Computed values

GGA-PBE gives P substituting for C in C (Fd-3m) (1 in 54) (remark: doubtful) a net spin magnetization integrated over the cell of 0.097 Bohr magnetons and a largest atomic spin magnetic moment of 0.009 Bohr magnetons.
HSEsol predicts that Cd_Ag in ReAg2Cl6 (R-3, #148) (12.5% Cd substitution) has a net spin magnetization integrated over the cell of 11 Bohr magnetons and a largest atomic spin magnetic moment of 2.437 Bohr magnetons.
LDA predicts that neutral Vac_Mg (site 1 of 3) in ordered Mg0.5Zn0.5O (Cm, #8) (24-atom host supercell) has a net spin magnetization integrated over the cell of 1.933 Bohr magnetons and a largest atomic spin magnetic moment of 0.609 Bohr magnetons.
LDA gives neutral Vac_B in Ga2AlBN4 (Pm, #6) (32-atom host supercell) a net spin magnetization integrated over the cell of 3 Bohr magnetons and a largest atomic spin magnetic moment of 0.685 Bohr magnetons.
GGA-PBEsol gives neutral Vac_Ta in tantalum pentoxide (Cmmm, #65) (28-atom host supercell) (remark: doubtful: the moment doesn't fit the electron count, so bands are partly filled on this k-mesh) a net spin magnetization integrated over the cell of 1.924 Bohr magnetons and a largest atomic spin magnetic moment of 0.825 Bohr magnetons.
MS2 gives Si substituting for Al (next to 3 As and 1 Sb) in Al3PAsSb (P3m1) (8.33% Si) (remark: doubtful) a net spin magnetization integrated over the cell of 0.444 Bohr magnetons and a largest atomic spin magnetic moment of 0.062 Bohr magnetons.
r²SCAN gives neutral Vac_Cu in CuFeTi2O6 (R3, #146) (40-atom host supercell) a net spin magnetization integrated over the cell of 21 Bohr magnetons and a largest atomic spin magnetic moment of 3.847 Bohr magnetons.
LDA gives neutral Vac_Ga (site 1 of 3) in ordered In0.5Ga0.5P (Cm, #8) (36-atom host supercell) (remark: doubtful) a net spin magnetization integrated over the cell of 0.001 Bohr magnetons and a largest atomic spin magnetic moment of 0.000 Bohr magnetons.
LDA predicts that Ti_Bi (site 1 of 2) in Bi2GaAlO6 (R3, #146) (1 out of 8) has a net spin magnetization integrated over the cell of 1 Bohr magnetons and a largest atomic spin magnetic moment of 0.648 Bohr magnetons.
optB88-vdW predicts that C_N (site 7 of 8) in YSc5In2N8 (R3m, #160) (1 out of 24) (remark: doubtful) has a net spin magnetization integrated over the cell of 0.409 Bohr magnetons and a largest atomic spin magnetic moment of 0.088 Bohr magnetons.
LDA gives P_S (site 3 of 3) in SnSSe (P3m1, #156) (1 out of 12) (remark: doubtful: the moment doesn't fit the electron count, so bands are partly filled on this k-mesh) a net spin magnetization integrated over the cell of 0.845 Bohr magnetons and a largest atomic spin magnetic moment of 0.129 Bohr magnetons.
r²SCAN predicts that neutral Vac_Cd (5-fold site) in tricadmium silicate (P4/nmm, #129) (36-atom host supercell) has a net spin magnetization integrated over the cell of 1.926 Bohr magnetons and a largest atomic spin magnetic moment of 0.631 Bohr magnetons.
WC gives Ga_Sn in SnMgO2 (P21/m, #11) (1 out of 8) a net spin magnetization integrated over the cell of 1 Bohr magnetons and a largest atomic spin magnetic moment of 0.462 Bohr magnetons.
GGA-PBE gives Se substituting for Sb in NaSnSb (P63mc) (1 in 8) (remark: doubtful) a net spin magnetization integrated over the cell of 0.087 Bohr magnetons and a largest atomic spin magnetic moment of 0.020 Bohr magnetons.
r²SCAN gives Mg_Na (site 1 of 3) in Na5ReO6 (C2/m, #12) (20% Mg substitution) a net spin magnetization integrated over the cell of 1 Bohr magnetons and a largest atomic spin magnetic moment of 0.495 Bohr magnetons.
GGA-PBEsol gives neutral Vac_Bi (site 2 of 2) in a sheet of Bi2InSbTe6 (20-atom host supercell) (remark: doubtful: the moment doesn't fit the electron count, so bands are partly filled on this k-mesh) a net spin magnetization integrated over the cell of 0.886 Bohr magnetons and a largest atomic spin magnetic moment of 0.106 Bohr magnetons.
GGA-PBE gives Bi substituting for Si in orthorhombic ZnSiN2 (Pna21) (1 in 8) a net spin magnetization integrated over the cell of 0.969 Bohr magnetons and a largest atomic spin magnetic moment of 0.176 Bohr magnetons.
PBE+D3(BJ) gives a neutral In vacancy (next to 1 In, 1 S and 2 Te) in a sheet of In4TeSeS2 (32-atom cell) (remark: doubtful: the moment doesn't fit the electron count, so bands are partly filled on this k-mesh) a net spin magnetization integrated over the cell of 0.506 Bohr magnetons and a largest atomic spin magnetic moment of 0.100 Bohr magnetons.
r2SCAN+D3(BJ) gives neutral Vac_Si (site 1 of 2) in ordered Sn0.25Si0.75O2 (Immm, #71) (48-atom host supercell) a net spin magnetization integrated over the cell of 3.926 Bohr magnetons and a largest atomic spin magnetic moment of 0.409 Bohr magnetons.
AM05 gives N_O (next to 1 Hf and 2 Sn) in HfSnO4 (Cmmm, #65) (1 out of 16) a net spin magnetization integrated over the cell of 1 Bohr magnetons and a largest atomic spin magnetic moment of 0.666 Bohr magnetons.
GGA-PBEsol gives N_O (next to 2 Mg and 2 Zn) in ordered Mg0.25Zn0.75O (Pmm2, #25) (12.5% N substitution) (remark: doubtful) a net spin magnetization integrated over the cell of 1 Bohr magnetons and a largest atomic spin magnetic moment of 0.389 Bohr magnetons.
LDA gives neutral Vac_P in CuPt-ordered GaP0.5As0.5 (R3m, #160) (28-atom host supercell) (remark: doubtful) a net spin magnetization integrated over the cell of 0.000 Bohr magnetons and a largest atomic spin magnetic moment of 0.000 Bohr magnetons.
r2SCAN+rVV10 predicts that Se substituting for Cl in LiCl (Immm) (under +1.5% of biaxial strain in the (110) plane, 1 in 27) has a net spin magnetization integrated over the cell of 1 Bohr magnetons and a largest atomic spin magnetic moment of 0.491 Bohr magnetons.
r²SCAN gives Ge_Bi (6-fold site) in LaBi2FeO6 (R3, #146) (1 out of 6) a net spin magnetization integrated over the cell of 14 Bohr magnetons and a largest atomic spin magnetic moment of 3.883 Bohr magnetons.